Simulation summary

| Formula | Space group | System | Method | Remark | r$_{min}$(Ce–O), charge state q = +2 [angstrom] | Distance of the Ce atom from the lattice site, charge +2 [angstrom] | r$_{min}$(Ce–O), charge state q = +1 [angstrom] | Distance of the Ce atom from the lattice site, charge +1 [angstrom] | r$_{min}$(Ce–O), charge state q = 0 [angstrom] | Distance of the Ce atom from the lattice site, charge 0 [angstrom] |
|---|---|---|---|---|---|---|---|---|---|---|
| ordered Hf$_{0.5}$Zr$_{0.5}$O$_{2}$ | P2$_{1}$ | cerium atom occupying a hafnium lattice site, chemically ordered alloy | DD-RSH-CAM | this charge state isn't settled | 2.11 | 0.09 | 2.10 | 0.08 | 2.11 | 0.10 |